First-principles data

compound, space group, case, functional, remark, result
zinc-blende SiGe, -, "Co at an interstitial site, an ordered alloy, net spin 2 μB at charge +1 and 3 μB at charge 0", HISS, "such barriers missed their lab check, and real ones can be far lower", classical electron capture barrier at charge +1 from the configuration coordinate diagram 0.11 eV; Marcus barrier for conduction-band electron capture by the +1 charge state 0.09 eV
3C-SiC, "F-43m, no. 216", "C-site Pt, charge +1, 1 unpaired electron, no free-carrier scattering", PBEsol (partly with r²SCAN force constants) + T-matrix and Boltzmann transport, "the same calculation in r2SCAN missed its lab check on dopants that give free carriers; the defect's scattering is probably a little low; leaves out scattering by the defect's spin or reorientation; from a small supercell, whose images affect the defect strongly; rough, as it relaxed to another structure than r2SCAN's; that move may be an artifact of one k-point; rough, as its distortion may be an artifact of one k-point", "defect concentration giving ΔκL/κL,0 = −10% at 300 K 2.3e+18 per cm³; defect concentration giving ΔκL/κL,0 = −50% at 300 K 3.4e+19 per cm³"
lone iron adatom on suspended monolayer graphene with a carbon monovacancy, -, "where it lands, in a periodic sheet of 71 atoms", r²SCAN+rVV10, -, E_vac − EF on the atom's side 4.05 eV
AlN glass, -, "reaction Al-N + H2O → Al-OH + H-N of one molecule with one Al-N bond, at one 1.87 Å bond picked as typical, with the attacked Al bonded to 4 N, and the leaving N to 3 Al at angles of 110° and 114° to the bond", r²SCAN on r²SCAN+rVV10 geometries, the same calculation in r2SCAN+rVV10 missed its lab check on reaction energies; a learned potential made the glass; other bonds change too; the search is unsure in glasses with a metal; the molecule falls apart with no barrier; the attacked bond doesn't fully break, "reaction energy ΔE referenced to the isolated molecule and the bare glass, negative if favorable 0.14 eV"